When Sc2InN3 [I4/mmm] is calculated with DFT (PBE), the lattice constant a is 3.236 Å, the lattice constant c is 13.83 Å, the density is 5.657 g/cm³ and the mean distance to the nearest neighbour is 2.238 Å. We ran DFT (PBE) on Sn2GeSiO8 [I-4] and found that its lattice constant a is 4.791 Å, its lattice constant c is 10.95 Å, its density is 6.159 g/cm³ and its mean distance to the nearest neighbour is 1.798 Å. We ran PBE+D3(BJ) on Sb2As2Se3Te3 [Pm] (+2.4% uniaxial strain along [100]) and found that its lattice constant a is 11.69 Å, its lattice constant b is 3.971 Å, its lattice constant c is 11.90 Å, its density is 6.088 g/cm³, its mean distance to the nearest neighbour is 2.674 Å and its shortest distance from Te to its first shell of neighbours is 2.633 Å. We ran DFT (r2SCAN) on CdMg4O5 [I-4m2] (-0.8% biaxial strain in the (001) plane) and found that its lattice constant a is 3.260 Å, its lattice constant c is 23.71 Å, its density is 3.817 g/cm³, its mean distance to the nearest neighbour is 1.994 Å, its shortest distance from Mg to its first shell of neighbours is 1.965 Å and its longest distance from Mg to its first shell of neighbours is 1.980 Å.